Computed values

TaTiAl₆ (Cmmm, orthorhombic) by PBEsol -> mean distance from Ta to its 12 nearest neighbours 2.813 Å
TaVAl₆ (Cmmm, orthorhombic) by PBEsol -> mean distance from Ta to its 12 nearest neighbours 2.782 Å